{"formula": "LiTiIrSn", "sg": "F-43m", "case": "start: r²SCAN", "xc": "G0W0@r2SCAN", "minimum direct band gap Eg (G0W0 on r2SCAN) [eV]": 1.80, "difference between the direct and fundamental band gaps (G0W0 from r2SCAN) [eV]": 0.41}
{"formula": "CoCrO(AsO4)", "sg": "C2/c", "xc": "HSE06", "average volume per atom [A^3/atom]": 12}
{"formula": "TaON", "sg": "P21/m", "xc": "r2SCAN", "density [g/cm3]": 10.82, "energy above the convex hull of competing phases [meV/atom]": 75}
{"formula": "Na2W2O7", "sg": "I4/mmm", "xc": "r2SCAN", "net spin moment [μB per atom]": 0.0}
{"formula": "Pd5Br2Cl8", "sg": "C2/m", "xc": "r2SCAN+rVV10", "wavenumber of the strongest IR band [1/cm]": 318, "IIR of the most intense line [km/mol per formula unit]": 423, "total IR intensity per unit volume [km/mol per Å³]": 2.37, "ratio of strongest-line to total infrared intensity (I_max/I_tot) [%]": 51, "maximum phonon frequency ω_max at the Gamma point (no NAC) [1/cm]": 336}
{"formula": "orthorhombic CeFeO3", "xc": "r2SCAN+U", "average volume per atom [A^3/atom]": 12}
{"formula": "Hg2RhTaO6", "sg": "R32", "xc": "r2SCAN", "formation energy [eV per atom]": -1.4}
{"formula": "Cs2Te", "sg": "Fm-3m", "xc": "r2SCAN+rVV10", "density [g/cm3]": 3.76, "energy above the convex hull of competing phases [meV/atom]": 20, "crystal binding energy relative to isolated atoms [eV per atom]": 2.59, "measured": "Cs2Te (Pnma): density 4.3 g/cm³ (pycnometric)"}
{"formula": "C2H7As", "sg": "P-1", "xc": "r2SCAN+D4", "formation energy [eV per atom]": -0.1}
{"formula": "MgTiN2", "sg": "R-3m", "xc": "rev-vdW-DF2", "density [g/cm3]": 4.25, "energy above the convex hull of competing phases [meV/atom]": -98}
{"formula": "Na2CuInF7", "sg": "Imma", "xc": "r2SCAN", "average volume per atom [A^3/atom]": 13}
{"formula": "1T-Sc2CCl2", "xc": "diffusion Monte Carlo on cohesion (with LDA's fixed nodes, against r2SCAN+rVV10)", "DMC correction to E_coh [eV per atom]": -0.28}
{"formula": "calcite-type VBO3", "sg": "R-3c", "xc": "DFT (HSE06)", "HSE06 generalized Kohn–Sham gap underlying the G₀W₀ calculation [eV]": 2.83}
{"formula": "Ca2FeO3", "sg": "P-3m1", "xc": "r2SCAN+U", "remark": "the magnetic order is undecided", "net spin moment [μB per atom]": 0.7}
{"formula": "RbAg2SbTe3", "sg": "Cm", "xc": "r2SCAN+rVV10", "bulk elastic modulus [GPa]": 32}
{"formula": "Hg9Te", "sg": "P2_1", "xc": "PBEsol", "average volume per atom [A^3/atom]": 26}